Calculated properties

SnSiO4 (space group Cc) by HSE06@PBE => calculated band gap 4.51 eV
CaZn5O6 (space group Cm) by PBE0@PBE => calculated smallest direct gap 3.543 eV
Ga4AlN5 (space group I-4m2), +1.5% biaxial strain in the (100) plane, other dimensions held by SevenNet-l3i5 (machine-learned potential) => strain energy 6.812 meV atom⁻¹, mean in-plane stress σ_∥ (positive = tensile) 6.161 GPa
CdZn2O3 (space group Cm), under uniaxial strain of +1% in the [010] direction by PET-OMat-S (machine-learned potential) => atomic volume 13.9 Å³ per atom
Y2HfSiO7 (space group Cm), under uniaxial strain of +0.5% in the [001] direction by LDA => average electron effective mass 0.48 m₀
PbCd4S4Se (space group I-4m2), +3% biaxial strain parallel to (100), zero out-of-plane strain by LDA => mean in-plane stress σ_∥ (positive = tensile) 3.539 GPa
HfZr3O8 (space group P-4m2), biaxial ε_∥ = +0.75%, (001) plane by GGA-PBE => calculated smallest direct gap 4.088 eV
ZnSc2O4 spinel by SevenNet-l3i5 (machine-learned potential) => formation energy -2.91 eV/atom
HfZrO4 (space group Cmmm) by r²SCAN => hole conductivity effective mass (directional harmonic mean) 1.936 m₀
In2GaAlO6 (space group P-6m2) by WC => average electron effective mass 0.23 m₀
La2ScAlO6 (space group P4/mmm) by optB86b-vdW (remark: doubtful: it includes the strain energy of another functional's geometry) => formation energy -3.59 eV/atom
SnGeSi2O8 (space group Cmmm) by rigid-ion Morse (force field) (remark: without LO-TO splitting) => highest phonon wavenumber at q = 0 (without LO–TO splitting) 974 cm-1
HfZrNbN3 (space group P-3m1), biaxial ε_∥ = -1.5%, (0001) plane by GGA-PBE => DOS within ~0.4 eV of E_F 0.326 states/eV per atom
Pt3Hg (space group Pm-3m), biaxial ε_∥ = +0.8%, (111) plane by SCAN => atomic volume 16.0 Å³ per atom
Hf4Al2CN (space group P-3m1) by GGA-PBE => formation energy -0.99 eV/atom
Li6Hf2O7 (space group C2/c), +3% biaxial strain in the (001) plane, other dimensions held by HSE06@PBE => calculated band gap 5.82 eV